DFT results

We ran HSE06 on Pb_Al (site 2 of 5) in tetragonal La2AuAl7 (P4mm) (substitution level 1/28) and found that its energy of substitution is 1.1 eV.